Calculated properties

Calculations on an O atom (bonded to 1 Ga and 2 Zn at 1.82 to 1.94 Å) in low-density a-InGaZnO$_4$ (ρ = 4.75 g/cm³) (defect-free quenched configuration #8) with LAK on r²SCAN geometries (remark: such values missed their lab check; a learned potential made the glass) yield a ¹⁷O quadrupolar coupling constant C_Q of 3.54 MHz. Calculations on an O atom (bonded to 3 Ga; 2.60 Å from the defect) at interstitial H (charge -1; as H on metal; nearest metals Ga at 1.5 Å, Ga at 2.9 Å, Ga at 2.9 Å, Ga at 3.0 Å and Ga at 3.0 Å) in amorphous Ga$_2$O$_3$ with LAK on r²SCAN geometries (remark: such values missed their lab check; a learned potential made the glass; usually not the lowest form at this charge; includes a lasting rearrangement of the glass) yield a ¹⁷O quadrupolar coupling constant C_Q of 6.26 MHz.